DFT results

r2SCAN run on TaNaN2 [P2/c] finished: volume per atom = 11.9 Å³ per atom
r2SCAN+U+rVV10 run on Ni5Ca2O12 [P-1] finished: volume per atom = 11.1 Å³ per atom
r2SCAN run on Rh3Sr2 [R-3m] finished: volume per atom = 23.1 Å³ per atom
r2SCAN run on ScAlZr2N2 [P63/mmc] finished: volume per atom = 14.7 Å³ per atom